First-principles data

Ga-substituted AlN in the layered hexagonal phase, kept flat, with Ga at 66.7% cation-site occupancy, σ = 0, single SQS configuration, Ga32Al16N48 by HSE06 on r2SCAN+rVV10 geometries (remark: not checked against measurements) => valence band offset relative to the wurtzite phase (anion-aligned) 0.78 eV, ΔEc relative to wurtzite (anion-aligned) 0.07 eV
zinc blende ZnO doped with 50% Mg on the cation sites, σ = 0, single SQS configuration, Zn24Mg24O48 by HSE06 on r2SCAN+rVV10 geometries (remark: not checked against measurements) => valence band offset relative to the wurtzite phase (anion-aligned) 0.01 eV, ΔEc relative to wurtzite (anion-aligned) -0.12 eV
Cd-substituted ZnO in the layered hexagonal phase, kept flat, with Cd at 41.7% cation-site occupancy, σ = 0, single SQS configuration, Zn28Cd20O48 by HSE06 on r2SCAN+rVV10 geometries (remark: not checked against measurements) => valence band offset relative to the wurtzite phase (anion-aligned) -0.01 eV, ΔEc relative to wurtzite (anion-aligned) 0.03 eV
rock salt AlN with Mg on 33.3% of the cation sites and V on 16.7% of the cation sites, stress-free, one quasi-random Al24Mg16V8N48 cell by HSE06 on r2SCAN+rVV10 geometries (remark: not checked against measurements) => valence band offset relative to the wurtzite phase (anion-aligned) -0.27 eV, ΔEc relative to wurtzite (anion-aligned) -0.10 eV
rock salt GaN with Ge on 6.25% of the cation sites and compensating vacancies on 2.08% of the cation sites, stress-free, one quasi-random Ga44Ge3N48 cell by HSE06 on r2SCAN+rVV10 geometries (remark: not checked against measurements) => valence band offset relative to the wurtzite phase (anion-aligned) -1.00 eV, ΔEc relative to wurtzite (anion-aligned) -1.22 eV
GaN:Ca,Ge (16.7 and 16.7 cat%, respectively), layered hexagonal structure with the layers fixed flat, σ = 0, single SQS configuration, Ga32Ca8Ge8N48 by HSE06 on r2SCAN+rVV10 geometries (remark: not checked against measurements) => valence band offset relative to the wurtzite phase (anion-aligned) 0.14 eV, ΔEc relative to wurtzite (anion-aligned) -0.11 eV
zinc blende ZnO doped with 4.17% Sr on the cation sites, σ = 0, single SQS configuration, Zn46Sr2O48 by HSE06 on r2SCAN+rVV10 geometries (remark: not checked against measurements) => valence band offset relative to the wurtzite phase (anion-aligned) 0.01 eV, ΔEc relative to wurtzite (anion-aligned) -0.10 eV
zinc-blende-type AlN alloyed with Ca and V at cation fractions of 33.3% and 16.7%, respectively, σ = 0, single SQS configuration, Al24Ca16V8N48 by HSE06 on r2SCAN+rVV10 geometries (remark: not checked against measurements) => valence band offset relative to the wurtzite phase (anion-aligned) 0.01 eV, ΔEc relative to wurtzite (anion-aligned) -0.37 eV
rock salt GaN with Ca on 6.25% of the cation sites and compensating vacancies on 2.08% of the N sites, stress-free, one quasi-random Ga45Ca3N47 cell by HSE06 on r2SCAN+rVV10 geometries (remark: not checked against measurements) => valence band offset relative to the wurtzite phase (anion-aligned) 0.15 eV, ΔEc relative to wurtzite (anion-aligned) 0.46 eV
AlN:Zn,Ta (8.33 and 4.17 cat%, respectively), layered hexagonal structure with the layers fixed flat, σ = 0, single SQS configuration, Al42Zn4Ta2N48 by HSE06 on r2SCAN+rVV10 geometries (remark: not checked against measurements) => valence band offset relative to the wurtzite phase (anion-aligned) 0.84 eV, ΔEc relative to wurtzite (anion-aligned) -0.32 eV
rock salt GaN with O on 6.25% of the anion sites and compensating vacancies on 2.08% of the cation sites, stress-free, Ga47N45O3 cell by HSE06 on r2SCAN+rVV10 geometries (remark: not checked against measurements) => valence band offset relative to the wurtzite phase (anion-aligned) -0.33 eV, ΔEc relative to wurtzite (anion-aligned) -1.06 eV
layered hexagonal (held flat) GaN with Sc on 41.7% of the cation sites, stress-free, one quasi-random Ga28Sc20N48 cell by HSE06 on r2SCAN+rVV10 geometries (remark: not checked against measurements) => valence band offset relative to the wurtzite phase (anion-aligned) 0.94 eV, ΔEc relative to wurtzite (anion-aligned) -0.04 eV
rock salt-type GaN:Ca,Zr (4.17% Ca, 4.17% Zr, relative to all cations), σ = 0, single SQS configuration, Ga44Ca2Zr2N48 by HSE06 on r2SCAN+rVV10 geometries (remark: not checked against measurements) => valence band offset relative to the wurtzite phase (anion-aligned) 0.22 eV, ΔEc relative to wurtzite (anion-aligned) -1.02 eV
rock salt GaN with Sc on 16.7% of the cation sites, stress-free, one quasi-random Ga40Sc8N48 cell by HSE06 on r2SCAN+rVV10 geometries (remark: not checked against measurements) => valence band offset relative to the wurtzite phase (anion-aligned) 0.50 eV, ΔEc relative to wurtzite (anion-aligned) -0.54 eV
zinc blende ZnO doped with 50% Cd on the cation sites, σ = 0, single SQS configuration, Zn24Cd24O48 by HSE06 on r2SCAN+rVV10 geometries (remark: not checked against measurements) => valence band offset relative to the wurtzite phase (anion-aligned) -0.01 eV, ΔEc relative to wurtzite (anion-aligned) -0.11 eV
Mg-doped zincblende GaN (6.25% cation substitution) with charge-compensating vacancies on 2.08% of the N sites, σ = 0, single SQS configuration, Ga45Mg3N47 by HSE06 on r2SCAN+rVV10 geometries (remark: not checked against measurements) => valence band offset relative to the wurtzite phase (anion-aligned) 0.07 eV, ΔEc relative to wurtzite (anion-aligned) -0.11 eV
B-substituted Al0.67Sc0.33N in the layered hexagonal phase, kept flat, with B at 12.5% cation-site occupancy, σ = 0, single SQS configuration, Al26Sc16B6N48 by HSE06 on r2SCAN+rVV10 geometries (remark: not checked against measurements) => valence band offset relative to the wurtzite phase (anion-aligned) 0.71 eV, ΔEc relative to wurtzite (anion-aligned) 0.07 eV
AlN:Zn,Zr (8.33 and 8.33 cat%, respectively), layered hexagonal structure with the layers fixed flat, σ = 0, single SQS configuration, Al40Zn4Zr4N48 by HSE06 on r2SCAN+rVV10 geometries (remark: not checked against measurements) => valence band offset relative to the wurtzite phase (anion-aligned) 0.69 eV, ΔEc relative to wurtzite (anion-aligned) 0.33 eV
rock salt-type AlN:Mg,Ta (33.3% Mg, 16.7% Ta, relative to all cations), σ = 0, single SQS configuration, Al24Mg16Ta8N48 by HSE06 on r2SCAN+rVV10 geometries (remark: not checked against measurements) => valence band offset relative to the wurtzite phase (anion-aligned) -0.18 eV, ΔEc relative to wurtzite (anion-aligned) -0.72 eV
Ca-substituted ZnO in the layered hexagonal phase, kept flat, with Ca at 33.3% cation-site occupancy, σ = 0, single SQS configuration, Zn32Ca16O48 by HSE06 on r2SCAN+rVV10 geometries (remark: not checked against measurements) => valence band offset relative to the wurtzite phase (anion-aligned) 0.09 eV, ΔEc relative to wurtzite (anion-aligned) 0.03 eV
rock salt AlN with Zn on 16.7% of the cation sites and Zr on 16.7% of the cation sites, stress-free, one quasi-random Al32Zn8Zr8N48 cell by HSE06 on r2SCAN+rVV10 geometries (remark: not checked against measurements) => valence band offset relative to the wurtzite phase (anion-aligned) 0.16 eV, ΔEc relative to wurtzite (anion-aligned) -0.36 eV
rock salt GaN with In on 16.7% of the cation sites, stress-free, one quasi-random Ga40In8N48 cell by HSE06 on r2SCAN+rVV10 geometries (remark: not checked against measurements) => valence band offset relative to the wurtzite phase (anion-aligned) 0.16 eV, ΔEc relative to wurtzite (anion-aligned) -0.57 eV
zinc blende AlN doped with 25% In on the cation sites, σ = 0, single SQS configuration, Al36In12N48 by HSE06 on r2SCAN+rVV10 geometries (remark: not checked against measurements) => valence band offset relative to the wurtzite phase (anion-aligned) -0.35 eV, ΔEc relative to wurtzite (anion-aligned) -0.18 eV
h-BN-like bulk AlN (layers kept flat) with 2.08% cation-site Be and 2.08% anion-site O substitution, σ = 0, single SQS configuration, Al47BeN47O by HSE06 on r2SCAN+rVV10 geometries (remark: not checked against measurements) => valence band offset relative to the wurtzite phase (anion-aligned) 1.17 eV, ΔEc relative to wurtzite (anion-aligned) 0.33 eV
zinc blende AlN doped with 6.25% B on the cation sites, σ = 0, single SQS configuration, Al45B3N48 by HSE06 on r2SCAN+rVV10 geometries (remark: not checked against measurements) => valence band offset relative to the wurtzite phase (anion-aligned) -0.15 eV, ΔEc relative to wurtzite (anion-aligned) -1.36 eV
scandium-doped AlN, rocksalt phase, doping level 16.7% of cation sites, σ = 0, single SQS configuration, Al40Sc8N48 by HSE06 on r2SCAN+rVV10 geometries (remark: not checked against measurements) => valence band offset relative to the wurtzite phase (anion-aligned) 1.11 eV, ΔEc relative to wurtzite (anion-aligned) -0.31 eV
zinc blende Al0.67Sc0.33N doped with 12.5% Gd on the cation sites, σ = 0, single SQS configuration, Al26Sc16Gd6N48 by HSE06 on r2SCAN+rVV10 geometries (remark: not checked against measurements; 4f levels left out) => valence band offset relative to the wurtzite phase (anion-aligned) -0.02 eV, ΔEc relative to wurtzite (anion-aligned) -0.63 eV
rocksalt (RS) Al0.75Sc0.25N supercell with 18.8 substitutional Mg atoms per 100 cation sites and 6.25 compensating vacancies per 100 N sites, σ = 0, single SQS configuration, Al27Sc12Mg9N45 by HSE06 on r2SCAN+rVV10 geometries (remark: not checked against measurements) => valence band offset relative to the wurtzite phase (anion-aligned) 0.49 eV, ΔEc relative to wurtzite (anion-aligned) 0.56 eV
zinc blende Al0.83Sc0.17N doped with 8.33% Lu on the cation sites, σ = 0, single SQS configuration, Al36Sc8Lu4N48 by HSE06 on r2SCAN+rVV10 geometries (remark: not checked against measurements) => valence band offset relative to the wurtzite phase (anion-aligned) -0.08 eV, ΔEc relative to wurtzite (anion-aligned) -0.83 eV
Cd-substituted ZnO in the layered hexagonal phase, kept flat, with Cd at 4.17% cation-site occupancy, σ = 0, single SQS configuration, Zn46Cd2O48 by HSE06 on r2SCAN+rVV10 geometries (remark: not checked against measurements) => valence band offset relative to the wurtzite phase (anion-aligned) -0.13 eV, ΔEc relative to wurtzite (anion-aligned) 0.04 eV
Ga-substituted Al0.83Sc0.17N in the layered hexagonal phase, kept flat, with Ga at 33.3% cation-site occupancy, σ = 0, single SQS configuration, Al24Ga16Sc8N48 by HSE06 on r2SCAN+rVV10 geometries (remark: not checked against measurements) => valence band offset relative to the wurtzite phase (anion-aligned) 1.11 eV, ΔEc relative to wurtzite (anion-aligned) 0.10 eV
ZB Al0.67Sc0.33N containing germanium dopants on 18.8% of cation sites and compensating cation vacancies at a site fraction of 6.25%, σ = 0, single SQS configuration, Al20Sc16Ge9N48 by HSE06 on r2SCAN+rVV10 geometries (remark: not checked against measurements) => valence band offset relative to the wurtzite phase (anion-aligned) 0.16 eV, ΔEc relative to wurtzite (anion-aligned) -0.46 eV